Formula & Symmetry & Functional & Result \\
\hline
MgYAl & No. 189 & PBEsol & calculated bandgap energy 0.00 eV \\
BiBO3 & P21/c & LDA & calculated largest energy gap near the Fermi level 3.141 eV; calculated occupied-unoccupied gap 3.141 eV \\